First-principles data

r2SCANh run on Cd7Mg23AgTlO32 in Cm finished: E_form = -2.34 eV per atom
DFT-r2SCAN run on Au3Ag2Rb in P6/mmm finished: E_form = -0.16 eV per atom
PBE0 run on Cs5Sr2Ta2O8F3 in R-3m finished: E_form = -2.80 eV per atom
r2SCAN+rVV10 run on Bi4PbS7 in P-3m1 finished: E_form = -0.46 eV per atom